{"formula": "VB2O4", "sg": "C2/c", "case": "temperature: 300, mass of: V, mass: 300.0", "xc": "Boltzmann equation in r2SCAN+U, with V's mass set to 300", "mean relative phonon linewidth at 300 K (BTE, r2SCAN+U, one element's mass changed) [%]": 0.49, "interband tunnelling share of the lattice thermal conductivity at 300 K (Boltzmann equation, r²SCAN+U, modified mass for one element) [%]": 0.67, "four-phonon scattering fraction for heat-carrying phonons at 300 K (BTE, r2SCAN+U, one element's mass changed) [%]": 4.4, "Λ50 at 300 K (phonon BTE, r2SCAN+U, mass of one element changed) [nm]": 330.5}